DFT results

At the DFT-PBEsol level, the neutral K vacancy in K2AgCoH6 (potassium silver cobalt hydride) (P-3m1) (30-atom cell, chemical potentials of the pure elements) shows a formation energy of 2.73 eV.
At the DFT-HSE06 level, GdRuO4 (gadolinium ruthenium oxide) (P2_1/c) (remark: not the ground state; doubtful) shows a theoretical energy band gap of 1.23 eV.
At the DFT-PBEsol level, Na on the Ca site (4-fold site) in Ca-Ga compound Ca5Ga3 (Fmmm) (site fraction 1/20) shows a DOS within ~0.4 eV of E_F of 0.859 states/eV per atom.
According to HSE03, the (010) surface of In3AsS3 (Cm) (6.1 Å film) has a theoretical direct gap E_g,dir of 1.898 eV.
At the r2SCAN+D3(BJ) level, Zn2HgS2Se (11-20) (R3m) (d_slab = 9.8 Å) shows a surface formation energy of 0.37 J/m².
According to DFT-PBEsol, B on the C site in ZnHgC4N4Se4 (I-4) (site fraction 1/8) has a total spin magnetic moment of the cell of 1 Bohr magnetons and a maximum local spin moment of 0.190 Bohr magnetons.
According to DFT (LDA), neutral interstitial Y in ScYCSe (P6_3mc) (periodic cell with 32 atoms) has a DOS within ~0.4 eV of E_F of 0.272 states/eV per atom.
At the DFT-r2SCAN level, the Cu-Hg-Al-Ga compound Cu10Hg4AlGa (Cmmm) shows a theoretical density of 11.24 g/cm³, a mean NN distance of 2.565 Å, a unit-cell parameter b of 12.59 Å, a mean Al–neighbor distance (8 nearest neighbors) of 2.514 Å and a mean Ga–neighbor distance (8 nearest neighbors) of 2.499 Å.
According to optB86b-vdW, a neutral Ni-on-Mg antisite defect in MgNiSi (magnesium nickel silicide) (P4/nmm) (48-atom cell, chemical potentials of the pure elements) (remark: doubtful: it includes the strain energy of another functional's geometry) has a formation energy of 0.82 eV.
According to MS0, the (11-20) face of BaAgSi (barium silver silicide) (P6_3/mmc) (d_slab = 10.9 Å) (remark: doubtful: it includes the strain energy of another functional's geometry) has a surface formation energy of 0.75 J/m².
According to r2SCAN+D3(BJ)-ATM, the neutral Pt vacancy (site 2 of 3) in ZrSnPt3Se10 (zirconium tin platinum selenide) (P3m1) (periodic cell with 45 atoms) has a DOS within ~0.4 eV of E_F of 0.286 states/eV per atom.
According to DFT-PBEsol, the Y-Co-Ir-Pd compound Y8Co3IrPd2 (Pm) has a V/N of 21.3 Å³/atom.
According to r2SCAN+SOC, the Ca-Cu-In compound CaCu4In (F-43m) has a DOS within ~0.4 eV of E_F of 0.415 states/eV per atom.
According to DFT-PBEsol, the (001) face of Fe3Si4 (iron silicide) (C2/m) (d_slab = 13.3 Å) has a work function Φ of 4.35 eV.
At the DFT-r2SCAN level, the neutral N vacancy (site 2 of 4) in Sc4InAlN6 (scandium indium aluminum nitride) (P2/m) (periodic cell with 24 atoms) shows an average nearest-neighbor outward relaxation at the defect site of 0.058 Å and a largest displacement magnitude among host-lattice atoms of 0.324 Å.
According to DFT-r2SCAN, the Hf-Au-Ag compound HfAuAg (P4/nmm) has a unit-cell parameter a of 3.452 Å, a unit-cell parameter c of 9.403 Å, a theoretical density of 14.32 g/cm³, a mean NN distance of 2.842 Å and a shortest interatomic distance of 2.822 Å.